Simulation summary

Cl5FeRb3 [I422, no. 97] / hybrid DFT (HSE06) / theoretical least direct gap: 3.68 eV
B7FMg3O13 [R3c, no. 161] / DFT (r2SCAN) / distance to the next valence band: 0.00 eV
CoO3RbTl [P-1, no. 2] / r2SCAN+U / electron mass (at 11° from the normal to the bc plane): 0.41 m_e / electron mass (at 11° from the normal to the ab plane): 0.55 m_e / electron mass (at 6° from b): 0.62 m_e
AgSbTe [C2/m] / r2SCAN+rVV10 / shear modulus: 16.5 GPa / Young's modulus: 43.1 GPa / Poisson ratio: 0.30 / density: 7.10 g/cm³ / hydrostatic bulk modulus: 33.5 GPa / universal anisotropy index: 3.6
La2YScO [P4/mmm] / r2SCAN+rVV10 / plasma frequency: 3.84 eV / rms Fermi velocity: 4.50 ×10⁵ m/s / resistivity times mean free path: 15.8 ×10⁻¹⁶ Ω m² / lowest plasma frequency: 3.64 eV / highest plasma frequency: 4.20 eV / resistivity times mean free path along best axis: 14.8 ×10⁻¹⁶ Ω m²
Cs2PbO3 [Cmcm] / DFT (r2SCAN) / hole mass (along c): 2.8 m_e / hole mass (along b): 23 m_e / hole mass (along a): 23 m_e
BiMg14Zn [Amm2, no. 38] / DFT (r2SCAN) / theoretical band gap: 0.00 eV
AgNi3Sn4Y2 [P-4m2, no. 115] / DFT (r2SCAN) / states at the Fermi level: 0.42 per eV per atom
NiRhRuTa [Pmmm, no. 47] / DFT (r2SCAN) / electrons per atom (filled shells, Rh 4d): 8.2 / band centre from the Fermi level (filled shells, Rh 4d): -3.25 eV
BaNpO6V [P312, no. 149] / DFT (r2SCAN) / nearest neighbours (V–O): 1.93 Å / nearest neighbours (Np–O): 2.07 Å / nearest neighbours (Ba–O): 2.70 Å
SrHF [Pnma] / DFT (r2SCAN) / electron density of states mass: 1.8 m_e / effective density of conduction states at 300 K: 6e+19 per cm³ / distance to the next conduction band: 0.00 eV / hole mass: 3.5 m_e / hole density of states mass: 6.9 m_e / effective density of valence states at 300 K: 4.5e+20 per cm³
Br6LaNa2Rb [R3, no. 146] / r2SCAN+rVV10 / electron density of states mass: 44 m_e / effective density of conduction states at 300 K: 7.3e+21 per cm³ / distance to the next conduction band: 0.04 eV / hole mass: 7.5 m_e / hole density of states mass: 15 m_e / effective density of valence states at 300 K: 1.5e+21 per cm³
Pr3Pt4 [R-3, no. 148] / DFT (r2SCAN) / mean interband ε2 from 800 to 2500 nm: 34
AuSb [Fm-3m], 197Au Mössbauer spectrum / DFT (r2SCAN) / quadrupole splitting (Au): 0.00 mm/s
Au2Mg3Zn [P4/mmm, no. 123] / DFT (r2SCAN) / interband ε2 (0.5 eV): 90 / interband ε2 (0.75 eV): 57 / interband ε2 (1 eV): 54 / interband ε2 (1.25 eV): 49 / interband ε2 (1.5 eV): 35 / interband ε2 (2 eV): 10
Ge3La2Pd [Imm2, no. 44] / DFT (r2SCAN) / mean Bader basin volume (La): 22.9 Å³ / mean Bader basin volume (Pd): 23.6 Å³ / mean Bader basin volume (Ge): 23.3 Å³